Computed values

When the reaction O-H* + RuCpEt(CO)2 → O-Ru(C5H5)(CO)2* + C2H6 (RuCpEt(CO)2 = dicarbonyl(cyclopentadienyl)(ethyl)ruthenium) at a full inhibitor layer of (dimethylamino)trimethylsilane (bound by SiMe3(NMe2) + H* → SiC3H9* + C2H7N; 0.7 per nm²) on methylated amorphous SiO2 (a model of SiOCH), with 2.8 Si-CH3 and 1.4 OH per nm² (1.45 nm² cell, gas at 10 Pa) is calculated with transition-state theory on HSE06-D3(BJ)//r2SCAN+rVV10 (remark: not checked against measurements; a higher saddle may lie on the way; an unconfirmed saddle; one patch of a glass that a learned potential made; the slab may have a lower form; with estimated vibrations), the log10 of the net rate per site in s⁻¹, ignoring competing reactions (150 °C) is -28.5, the log10 of the net rate per site in s⁻¹, ignoring competing reactions (250 °C) is -23.3 and the log10 of the net rate per site in s⁻¹, ignoring competing reactions (350 °C) is -19.8.
We ran transition-state theory on optB88-vdW//r2SCAN+rVV10 on the reaction O-H* + Hf(NEtMe)4 → O-Hf(NEtMe)3* + HNEtMe (Hf(NEtMe)4 = tetrakis(ethylmethylamido)hafnium) at a full inhibitor layer of trimethoxy(propyl)silane (bound by Si(nPr)(OMe)3 + H* → SiC5H13O2* + CH4O; 2.5 per nm²), less one molecule per cell, on amorphous HfO2 with 6.7 OH per nm² (1.19 nm² cell, gas at 10 Pa) (remark: not checked against measurements; crowded by its periodic images; one patch of a glass that a learned potential made; with estimated vibrations) and found that its log10 of the net rate per site in s⁻¹, ignoring competing reactions (150 °C) is -6.4, its log10 of the net rate per site in s⁻¹, ignoring competing reactions (250 °C) is -6.4 and its log10 of the net rate per site in s⁻¹, ignoring competing reactions (350 °C) is -6.4.
When the reaction HfCp(NMe2)3 → Hf(C5H5)(NMe2)2* + NMe2* (HfCp(NMe2)3 = (cyclopentadienyl)tris(dimethylamido)hafnium) at a full inhibitor layer of 1,3-dimethylimidazol-2-ylidene (bound by IMe → C5H7N2* + ½ H2; 3.8 per nm²) on clean Ru(0001) surface (1.57 nm² slab cell, gas phase at 10 Pa) is calculated with transition-state theory on r2SCAN+rVV10 (remark: not checked against measurements; a surface atom is drawn up, over an unknown barrier; from a constrained structure, not a true saddle; the final products' energy is unknown; with estimated vibrations), the log10 of the net rate per site in s⁻¹, ignoring competing reactions (150 °C) is -67.0, the log10 of the net rate per site in s⁻¹, ignoring competing reactions (250 °C) is -55.5 and the log10 of the net rate per site in s⁻¹, ignoring competing reactions (350 °C) is -47.7.
When the reaction C6H5S* + H2O → PhSH + OH* at a full inhibitor layer of benzenethiol (bound by PhSH + NH2* → C6H5S* + NH3; 3.4 per nm²) on amorphous Si3N4 with surface densities of 4.3 NH2 and 4.3 NH per nm² (1.16 nm² slab cell, gas phase at 10 Pa) is calculated with transition-state theory on optB88-vdW//r2SCAN+rVV10 (remark: r2SCAN+rVV10 missed its lab check on layers' densities and losses; its edge-sharing tetrahedra may be unusually reactive; one patch of a glass that a learned potential made; the loss may only thin the layer; the slab has a lower form), the log10 of the net rate per site in s⁻¹, ignoring competing reactions (150 °C) is -8.8, the log10 of the net rate per site in s⁻¹, ignoring competing reactions (250 °C) is -7.0, the log10 of the net rate per site in s⁻¹, ignoring competing reactions (350 °C) is -5.7 and the log10 of the net rate per site in s⁻¹, ignoring competing reactions (450 °C) is -4.8.
We ran transition-state theory on r2SCAN+rVV10 on the reaction [C4H7O]* + Mo(cht)(CO)3 → [C4H7O]Mo(cht)(CO)2* + CO (Mo(cht)(CO)3 = tricarbonyl(cycloheptatriene)molybdenum) at a full inhibitor layer of butanal (bound by butanal → C4H7O* + ½ H2; 5.6 per nm²) on clean TiN (100) facet (1.78 nm² slab cell, gas phase at 10 Pa) (remark: not checked against measurements; a spectator ligand has slipped on or left its metal; its electronic state is in doubt; with estimated vibrations) and found that its log10 of the net rate per site in s⁻¹, ignoring competing reactions (150 °C) is -31.7, its log10 of the net rate per site in s⁻¹, ignoring competing reactions (250 °C) is -26.2 and its log10 of the net rate per site in s⁻¹, ignoring competing reactions (350 °C) is -22.5.
We ran transition-state theory on rev-vdW-DF2//r2SCAN+rVV10 on the reaction OctSH → C8H17S* + H* (OctSH = 1-octanethiol) on clean W(110) surface (1.48 nm² slab cell, gas phase at 10 Pa) (remark: this method missed its lab check on sticking probabilities; crowded by its periodic images; with estimated vibrations) and found that its log10 of the net rate per site in s⁻¹, ignoring competing reactions (150 °C) is 4.3, its log10 of the net rate per site in s⁻¹, ignoring competing reactions (250 °C) is 4.3, its log10 of the net rate per site in s⁻¹, ignoring competing reactions (350 °C) is 4.2 and its log10 of the net rate per site in s⁻¹, ignoring competing reactions (450 °C) is 4.2.
We ran transition-state theory on rev-vdW-DF2//r2SCAN+rVV10 on the reaction [C6H5N]H* + MoO2Br2 → [C6H5N]MoO2Br* + HBr at a full inhibitor layer of aniline (bound by aniline + OH* → C6H6N* + H2O; 4.5 per nm²), less one molecule per cell, on OH-terminated amorphous Al2O3 (7.2 OH nm⁻²) (1.11 nm² slab cell, gas phase at 10 Pa) (remark: not checked against measurements; one patch of a glass that a learned potential made; the slab has a lower form; with estimated vibrations) and found that its log10 of the net rate per site in s⁻¹, ignoring competing reactions (250 °C) is -5.9, its log10 of the net rate per site in s⁻¹, ignoring competing reactions (400 °C) is -4.8 and its log10 of the net rate per site in s⁻¹, ignoring competing reactions (550 °C) is -4.1.
We ran transition-state theory on r2SCAN+rVV10 on the reaction HfCp(NMe2)3 → C11H22HfN3* + H* (by C-H scission; HfCp(NMe2)3 = (cyclopentadienyl)tris(dimethylamido)hafnium) at a full inhibitor layer of pyrrole (bound by pyrrole → C4H4N* + ½ H2; 4.0 per nm²), less one molecule per cell, on bare Cu(111) (1.48 nm² cell, gas at 10 Pa) (remark: not checked against measurements; a product has no bond to the surface, and might desorb; assumes that the H is carried off; with estimated vibrations) and found that its log10 of the net rate per site in s⁻¹, ignoring competing reactions (150 °C) is 3.5, its log10 of the net rate per site in s⁻¹, ignoring competing reactions (250 °C) is 2.4 and its log10 of the net rate per site in s⁻¹, ignoring competing reactions (350 °C) is 1.6.
We ran transition-state theory on r2SCAN+rVV10 on the reaction InCp → C5H4In* + H* (by C-H scission; InCp = (cyclopentadienyl)indium) on bare Mo(110) (1.12 nm² cell, gas at 10 Pa) (remark: this method missed its lab check on sticking probabilities; a higher saddle may lie on the way; the adsorbed molecule has a nearly broken bond; with estimated vibrations) and found that its log10 of the net rate per site in s⁻¹, ignoring competing reactions (150 °C) is 4.3, its log10 of the net rate per site in s⁻¹, ignoring competing reactions (250 °C) is 4.2, its log10 of the net rate per site in s⁻¹, ignoring competing reactions (350 °C) is 4.2 and its log10 of the net rate per site in s⁻¹, ignoring competing reactions (450 °C) is 4.2.